DFT results

revTPSS predicts that coloradoite (HgTe) has an E_form of -0.11 eV atom⁻¹. As measured, it has a formation enthalpy of -0.165 eV/atom (298 K).